Simulation summary

compound; space group; case; functional; remark; result
Al2CuTi3; P2/m, monoclinic; -; LDA; doubtful: it includes the strain energy of another functional's geometry; enthalpy of formation -0.28 eV atom⁻¹
AlAg; P-6m2, hexagonal; (11-20) surface, 7.3 Å slab; revPBE+D3(BJ); doubtful: it includes the strain energy of another functional's geometry; surface formation energy 1.66 J/m^2